Computed values

| compound | symmetry | theory | result |
|---|---|---|---|
| monoclinic NbTi2O5 (0 1 0) | C2/m | r2SCAN | work function 3.13 eV |
| Ni3Sn-type LaAl3 | P63/mmc | r2SCAN | shear modulus 43 GPa; Young's modulus 105 GPa |
| orthorhombic GaNaCs2P2 | Ibam | r2SCAN | shear modulus 14 GPa; Young's modulus 35 GPa |
| tetragonal CdTi | P4/nmm | PBEsol | bulk modulus 96 GPa |